According to PBEsol+DMFT, Sr$_{2}$RuAlO$_{6}$ (Fm$\bar{3}$m, no. 225) (+1.5% (001) biaxial strain, out-of-plane dimension fixed) (remark: not the ground state) has a calculated bandgap of 1.05 eV.

According to DD-RSH-CAM, Mg$_{4}$InGaSb$_{2}$N$_{8}$ (Pm, no. 6) has a calculated bandgap of 2.92 eV.

Measurements on unstrained CdO (rock-salt, Fm-3m) find a band gap of 0.8 eV (298 K, indirect). According to WC, CdO (Fm$\bar{3}$m, no. 225) (+2.4% (001) biaxial strain, out-of-plane dimension fixed) has a calculated bandgap of 0.00 eV.

At the vdW-DF-C09 level, LaSeCl (F-43m) shows a calculated bandgap of 3.12 eV.

At the OFR2 level, PdPtF$_{6}$ (R$\bar{3}$, no. 148) ([0001] axis strained uniaxially by -0.5%) shows a calculated bandgap of 0.00 eV.

At the rVV10+SOC level, HfV$_{2}$S$_{4}$Se$_{2}$ (P$\bar{3}$m1, no. 164) shows a calculated bandgap of 0.00 eV.

At the LDA level, SrCaMgPAs (Cmc2$_{1}$, no. 36) (under 1 GPa) shows a calculated bandgap of 0.82 eV.

At the v2-sregTM level, Cu2HgPbSe2Te2 (Fmm2) shows a calculated bandgap of 0.00 eV.

According to rVV10, TiSnPtS$_{6}$ (R3, no. 146) has a calculated bandgap of 0.48 eV.

According to HSE12s, BaCa4Zn (P4/mmm) has a calculated bandgap of 0.00 eV.

At the HSE06 level, LaCuSi (I$\bar{4}$m2, no. 119) shows a calculated bandgap of 0.00 eV.

According to LDA (VWN), Ba3CdO4 (Cmmm) has a calculated bandgap of 1.43 eV.

At the r2SCAN level, CaMgSn$_{2}$O$_{6}$ (Imm2, no. 44) shows a calculated bandgap of 2.60 eV.

According to HSE12, SiBiSe$_{3}$ (R$\bar{3}$, no. 148) has a calculated bandgap of 1.52 eV.

According to HSE06+D3(BJ), Sn$_{2}$S$_{2}$SeTe (P3m1, no. 156) ([1$\bar{1}$00] axis strained uniaxially by +0.5%) has a calculated bandgap of 0.00 eV.

At the r2SCAN level, GaSc$_{2}$AlN$_{4}$ (Pmmm, no. 47) shows a calculated bandgap of 1.06 eV.

According to r²SCANh, Ca$_{2}$AlBiO$_{6}$ (I4/m, no. 87) has a calculated bandgap of 2.87 eV.

According to r²SCAN+SOC, Ru$_{7}$Pd (Im$\bar{3}$m, no. 229) has a calculated bandgap of 0.00 eV.

At the ωB97X level, Si$_{2}$O$_{3}$ (P2$_{1}$/c, no. 14) shows a calculated bandgap of 6.53 eV.

At the HSE06 level, WCu$_2$Br$_6$ (R$\bar{3}$, no. 148) (remark: doubtful) shows a calculated bandgap of 0.70 eV.

At the HISS level, Au$_{4}$Ag$_{3}$ (I4/mmm, no. 139) shows a calculated bandgap of 0.00 eV.

In experiments on InSb (ZnS type, F-43m), the band gap is 0.17 eV (298 K). According to r2SCAN, B1 InSb has a calculated bandgap of 0.00 eV.

At the GW (G₀W₀@r²SCAN) level, BaScLiSSe$_{2}$ (Cmcm, no. 63) (-1% (100) biaxial strain) shows a calculated bandgap of 2.49 eV.

At the HSE06 level, Rb$_{4}$H$_{3}$Cl (Pm$\bar{3}$m, no. 221) shows a calculated bandgap of 3.91 eV.